Simulation summary

When the reaction Mo(cht)(CO)3 → C10H7MoO3* + H* (by C-H scission; Mo(cht)(CO)3 = tricarbonyl(cycloheptatriene)molybdenum) at a full inhibitor layer of 3-hexyne (bound by hexyne → C6H9* + ½ H2; 3.4 per nm²), less one molecule per cell, on bare W(110) slab (cell footprint 1.48 nm², gas pressure set to 10 Pa) is calculated with transition-state theory on r2SCAN+rVV10 (remark: not checked against measurements; from a constrained structure, not a true saddle; other bonds change too; the top may be a constrained point on the way into the layer; with estimated vibrations), the log10 of the forward prefactor in s⁻¹ at 250 °C, with the adsorbed state as the initial state is 13.5 and the decadic logarithm of the rate coefficient in s⁻¹ for reaction out of the adsorbed state at 250 °C is 1.9. We ran transition-state theory on r2SCAN+rVV10 on the reaction N-H* + SiH3(NSi2H6) → N-SiH3* + disilazane on amorphous Si3N4 surface with 4.3 NH2 nm⁻² and 4.3 NH nm⁻² (cell footprint 1.16 nm², gas pressure set to 10 Pa) (remark: this method missed its lab check on sticking probabilities; its edge-sharing tetrahedra may be unusually reactive; one patch of a glass that a learned potential made; the slab has a lower form; with estimated vibrations) and found that its log10 of the forward prefactor in s⁻¹ at 250 °C, with the adsorbed state as the initial state is 12.1 and its decadic logarithm of the rate coefficient in s⁻¹ for reaction out of the adsorbed state at 250 °C is 3.0. We ran transition-state theory on r2SCAN+rVV10 on the reaction [C5H14NSi]* + Ta(NtBu)(NMe2)3 → NMe2* + [C5H14NSi]Ta(NtBu)(NMe2)2* (Ta(NtBu)(NMe2)3 = (tert-butylimido)tris(dimethylamido)tantalum) at a full inhibitor layer of (dimethylamino)trimethylsilane (bound by SiMe3(NMe2) → SiC5H14N* + ½ H2; 1.9 per nm²) on bare Ru(0001) slab (cell footprint 1.57 nm², gas pressure set to 10 Pa) (remark: not checked against measurements; from a constrained structure, not a true saddle; with estimated vibrations) and found that its log10 of the forward prefactor in s⁻¹ at 250 °C, with the adsorbed state as the initial state is 9.3 and its decadic logarithm of the rate coefficient in s⁻¹ for reaction out of the adsorbed state at 250 °C is -15.6. When the reaction MoOCl4 → MoOCl2* + Cl* + Cl* (in which further bonds part too, opening one of the surface's Si-O bonds) on dried a-SiO2 substrate with strained Si exposed at the surface and free OH at 1.4 groups/nm² (cell footprint 1.45 nm², gas pressure set to 10 Pa) is calculated with transition-state theory on r2SCAN+rVV10 (remark: this method missed its lab check on sticking probabilities; a lower path may exist; one patch of a glass that a learned potential made; the slab has a lower form; with estimated vibrations), the log10 of the forward prefactor in s⁻¹ at 250 °C, with the adsorbed state as the initial state is 13.0 and the decadic logarithm of the rate coefficient in s⁻¹ for reaction out of the adsorbed state at 250 °C is 12.2. We ran transition-state theory on r2SCAN+rVV10 on the reaction AlMe3 → AlMe2* + Me* (AlMe3 = trimethylaluminium) at a full inhibitor layer of aniline (bound by aniline + OH* → C6H6N* + H2O; 4.5 per nm²) on amorphous Al2O3 with 7.2 OH per nm² (1.11 nm² cell, gas at 10 Pa) (remark: not checked against measurements; from a constrained structure, not a true saddle; one patch of a glass that a learned potential made; the slab has a lower form; with estimated vibrations) and found that its log10 of the forward prefactor in s⁻¹ at 250 °C, with the adsorbed state as the initial state is 14.0 and its decadic logarithm of the rate coefficient in s⁻¹ for reaction out of the adsorbed state at 250 °C is -5.5. We ran transition-state theory on r2SCAN+rVV10 on the reaction [C4H4N]* + MoO2Cl2 → Cl* + [C4H4N]MoO2Cl* at a full inhibitor layer of pyrrole (bound by pyrrole → C4H4N* + ½ H2; 3.9 per nm²), less one molecule per cell, on bare TiN(100) surface (cell footprint 1.78 nm², gas pressure set to 10 Pa) (remark: not checked against measurements; from a constrained structure, not a true saddle; the top lies beyond the product, and no barrier on the way was located; with estimated vibrations) and found that its log10 of the forward prefactor in s⁻¹ at 400 °C, with the adsorbed state as the initial state is 13.2. When the reaction TaCl5 → TaCl4* + Cl* at a full inhibitor layer of butanethiol (bound by BuSH → C4H9S* + ½ H2; 5.9 per nm²) on bare Mo(110) slab (cell footprint 1.54 nm², gas pressure set to 10 Pa) is calculated with transition-state theory on r2SCAN+rVV10 (remark: not checked against measurements; from a constrained structure, not a true saddle; its electronic state is in doubt; the inhibitors move aside, over an unknown barrier; the top may be a constrained point on the way into the layer; with estimated vibrations), the log10 of the forward prefactor in s⁻¹ at 400 °C, with the adsorbed state as the initial state is 12.2 and the decadic logarithm of the rate coefficient in s⁻¹ for reaction out of the adsorbed state at 400 °C is -11.6. We ran transition-state theory on r2SCAN+rVV10 on the reaction O-H* + Hf(NEtMe)4 → O-Hf(NEtMe)3* + HNEtMe (Hf(NEtMe)4 = tetrakis(ethylmethylamido)hafnium) at a full inhibitor layer of butylphosphonic acid (bound by BuPO3H2 + OH* → PC4H10O3* + H2O; 3.3 per nm²) on amorphous HfO2 with 6.7 OH per nm² (1.19 nm² cell, gas at 10 Pa) (remark: not checked against measurements; a structure isn't fully relaxed; from a constrained structure, not a true saddle; one patch of a glass that a learned potential made; other bonds change too; with estimated vibrations) and found that its log10 of the forward prefactor in s⁻¹ at 250 °C, with the adsorbed state as the initial state is 9.4 and its decadic logarithm of the rate coefficient in s⁻¹ for reaction out of the adsorbed state at 250 °C is -31.5.